Computed values

Formula & Symmetry & Method & Remark & Harmonic mean of the directional hole effective masses [mₑ] \\
\hline
In₅AlP₄As₂ & P3m1 & TASK & - & 0.232 \\
Mg₂Zn₄S₃Te₃ & P3m1 & DFT-r2SCAN & - & 0.340 \\
Sn₃NO₄F₃ & R3 & DFT (LDA) & doubtful & 3.890 \\
TlGeSbCl₆ & P312 & revTPSS & - & 0.701 \\